When CuLiO₄Sr₂ (space group P4/mmm) is calculated with HSE03+SOC, the computed minimum direct band gap is 2.274 eV, the directional harmonic mean hole mass ⟨1/m_h*⟩⁻¹ is 1.012 m0, the arithmetic mean of the Voigt and Reuss shear moduli is 53.53 GPa, the modulus of elasticity (Hill average) is 136.3 GPa, the single-crystal elastic constant C11 is 255.2 GPa and the single-crystal elastic constant C12 is 30.10 GPa.
We ran HSE on AlBN₂ (space group Pm) (+3.6% biaxial strain in the (100) plane, other dimensions held) and found that its computed minimum direct band gap is 4.470 eV.
When Al6PAs5 (space group P-4m2) (at 4 GPa) is calculated with evGW0@r2SCAN, the computed minimum direct band gap is 2.007 eV.
Experimentally, Ga0.2In0.8P (alloy, F-43m) has a band gap of 1.54 eV (single crystal, 300 K, direct, absorption). We ran HSEsol on GaIn₄P₅ (space group I-4) and found that its computed minimum direct band gap is 1.471 eV.
When Cl₂SeZn₂ (space group P-3m1) is calculated with TASK, the computed minimum direct band gap is 2.670 eV.
We ran GGA-PBEsol on Bi₄MgO₈ (space group P-1) (+1% biaxial strain in the (001) plane) and found that its computed minimum direct band gap is 0.775 eV.
We ran BEEF-vdW on Br₄I₂InNaSr₂ (space group P1) (at 1 GPa) and found that its computed minimum direct band gap is 3.439 eV.
When Ga8TeSe7 (space group P3m1) is calculated with rVV10, the computed minimum direct band gap is 0.178 eV.
When MgHgZn2S4 (space group I-42m) is calculated with r2SCAN+D3(BJ), the computed minimum direct band gap is 2.117 eV.
We ran HSE06+D3(BJ) on Ga₃InS₂Te₂ (space group P3m1) (+2.25% shear strain between [1-100] and [11-20]) and found that its computed minimum direct band gap is 0.586 eV, its energy difference ΔE with respect to the unstrained lattice is 1.295 meV per atom and its shearing stress (τ) is 0.717 GPa.
We ran TPSS on AgBr₆Cs₂Lu (space group Fm-3m) and found that its computed minimum direct band gap is 3.467 eV.
When CaPdH6 (space group R-3m) is calculated with GGA-PBEsol, the computed minimum direct band gap is 2.294 eV.
When B₂PSb (space group R3m) (+4.5% biaxial strain in the (0001) plane) is calculated with GLLB-SC, the computed minimum direct band gap is 1.123 eV.
In experiments on CuAlSe2 (chalcopyrite, I-42d), the band gap is 2.7 eV (298 K). When CuAlSe₂ (copper aluminum selenide) (space group P4₂/m) is calculated with r²SCAN, the computed minimum direct band gap is 3.143 eV.
We ran HSEsol on Hg₄S₃Se₂Zn (space group R3m) (on the lattice of Cd4ZnS3Se2) and found that its computed minimum direct band gap is 0.270 eV.
When GePbPt₂Zr₂ (space group R3m) is calculated with B3PW91, the computed minimum direct band gap is 2.168 eV.
We ran PBEsol+D3(BJ) on BiO₆PSr (space group P312) (on the lattice of BaBiPO6) and found that its computed minimum direct band gap is 1.662 eV.
In experiments on unstrained BeO (wurtzite, P63mc), the band gap is 10.59 eV. When wurtzite beryllium monoxide (space group P6₃mc) (+1% biaxial strain in the (10-10) plane) is calculated with GGA-PBEsol, the computed minimum direct band gap is 7.281 eV.
When BaSr2CaSe4 (space group Cmmm) (+0.75% biaxial strain in the (010) plane) is calculated with mTASK, the computed minimum direct band gap is 4.034 eV.
When I₂Pb₂Te (space group R-3m) is calculated with optB88-vdW, the computed minimum direct band gap is 1.558 eV.
We ran HSE on Al2NP (space group Pmn21) (+1.5% biaxial strain in the (001) plane) and found that its computed minimum direct band gap is 1.065 eV.
When AsRbSr (space group P4/nmm) is calculated with DD-RSH-CAM, the computed minimum direct band gap is 1.899 eV.
We ran evGW0@r2SCAN on Ba4PbO5 (space group I4) (+2% biaxial strain in the (001) plane) and found that its computed minimum direct band gap is 3.754 eV.
When BeSe₂Zn (space group P3m1) (-3% uniaxial strain along [0001]) is calculated with OFR2, the computed minimum direct band gap is 2.680 eV.